DFT results

2H-tungsten disulfide, Be_W, chemical potentials referenced to the elemental phases / r2SCAN+rVV10 with HSE06 band edges (remark: a lower state may be missing; not checked against measurements) / formation energy with Fermi level in mid gap 4.15 eV / most stable charge with Fermi level in mid gap -1 e
rock-salt rhodium monohydride / RPBE//rev-vdW-DF2 (remark: not checked against measurements) / formation energy 0.12 eV per atom
gaseous BiCl2(NHMe) / PBE0-D3(BJ) / dipole moment 3.27 D / HOMO energy -7.31 eV / theoretical HOMO-LUMO gap 5.39 eV / zero-point energy 146.2 kJ/mol / standard entropy at 298 K 396 J/(mol K) / harmonic wavenumber of the strongest infrared band 493 cm-1
hexagonal ruthenium (Ru) [P6₃/mmc, No. 194], suspended 0.8 nm diameter [21̄1̄0]-oriented nanowire, periodic cell containing 10 atoms / DFT-r2SCAN (remark: magnetic here, unlike the bulk, perhaps spuriously) / mean change in bond length on relaxing from the ideal cut -2.4 % / largest distance between nuclei across the wire 7.2 Å